We ran r2SCAN on CaGeF6 in P312 and found that its average Bader volume per Ca atom is 12.1 Å^3, its average Bader volume per Ge atom is 5.4 Å^3 and its average Bader volume per F atom is 15.0 Å^3.
We ran r²SCAN+rVV10 on Cs5P2Br2 in Cmce and found that its theoretical direct band gap is 0.21 eV.
We ran r2SCAN on HfNi2Sn2 in P4/nmm and found that its g(EF) is 0.35 per eV per atom.
We ran r2SCAN on Y2ScAl in P4/mmm and found that its real dielectric function ε1(633 nm) is -6.9 and its ε″(633 nm) is 15.
When Zn2VWO6 in P21/c is calculated with HSE06, the theoretical bandgap energy is 1.12 eV.
When RbAlBP2O8(OH) in P21/c is calculated with r2SCAN, the pressure derivative of the band gap is 119 meV/GPa, the theoretical slope of Eg versus the natural logarithm of volume is -5.54 eV, the theoretical rate of change of the minimum vertical gap with the natural logarithm of volume is -5.68 eV and the modulus of hydrostatic compression is 46.4 GPa.
When SrBiSb2 in P4/mmm is calculated with r²SCAN+rVV10, the modulus of rigidity is 13.5 GPa, the elastic modulus (E) is 37.3 GPa, the ν is 0.38, the ρ is 7.55 g cm⁻³, the modulus of hydrostatic compression is 50.3 GPa and the universal anisotropy index A^U is 1.7.
When the 121Sb Mössbauer resonance in ZrCuGeSb in P4/nmm is calculated with r2SCAN, the δIS (Sb, rel. to InSb) is 1.88 mm/s, the e²qQ for Sb is -5.64 mm/s, the electric field gradient Vzz at Sb is 12.9 ×10²¹ V/m² and the EFG asymmetry (Sb) is 0.00.